Computed values

Compound & Symmetry & Case & Functional & Cell volume per atom [A^3/atom] \\
\hline
Al1 O3 Si1 & P-31m, #162 & +1% biaxial strain in the (0001) plane & HSE06 & 10.9 \\